First-principles data

a-InGaZnO$_4$ (cooling rate 270 K/ps), In atom (bonded to 5 O and 1 H; to 6 O without the defect; 2.04 Å from the defect) at an O vacancy holding one H (charge +1; as H on metal; the missing O was bonded to 2 In and 2 Zn; nearest metals Zn at 1.7 Å, Zn at 2.0 Å, In at 2.1 Å, In at 3.0 Å and In at 3.5 Å)
functional: r2SCAN
remark: such values missed their lab check, which had only other elements; a learned potential made the glass
¹¹⁵In NQCC (C_Q): 266 MHz
quadrupolar asymmetry parameter η$_Q$: 0.14